Simulation summary

1. [Al(C₆H₅O)(H₂O)₅]2+ in water, octahedral, singlet, ligand bound by 1 phenolic O; ligand, in any protonation state: phenolate: ωB97M-V/SMD//B3LYP-D4 with no outer waters HOMO eigenvalue -8.557 eV, energy of the lowest unoccupied molecular orbital (which may be diffuse) 0.337 eV, implicit solvation energy -947.0 kJ mol⁻¹, dipole moment (origin at the center of mass) 22.23 D
2. aqueous [MnO4]⁻, tetrahedral, singlet: ωB97M-V/SMD//B3LYP-D4 with no outer waters HOMO eigenvalue -10.580 eV, energy of the lowest unoccupied molecular orbital (which may be diffuse) -1.550 eV, implicit solvation energy -238.8 kJ mol⁻¹, dipole moment (origin at the center of mass) 0.00 D